Calculated properties

## amorphous SiO₂ with 4.1×10¹⁴ OH/cm², reaction OH* + Si(nBu)(OH)3 → C4H11O3Si* + H2O (Si(nBu)(OH)3 = butyltrihydroxysilane), 1.45 nm² cell, gas at 10 Pa
transition-state theory on ωB97M-V//r2SCAN+rVV10 results
remark: r2SCAN+rVV10 missed its lab check on sticking probabilities; one patch of a glass that a learned potential made; the adsorbed and transition states count from slightly different forms of the surface; the reference surface relaxed to a lower form; the slab has a lower form; with estimated vibrations
Arrhenius activation energy of the reaction from the adsorbed state at 250 °C: 1.38 eV
base-10 logarithm of the unimolecular rate constant from the adsorbed state in s⁻¹ at 250 °C: 0.1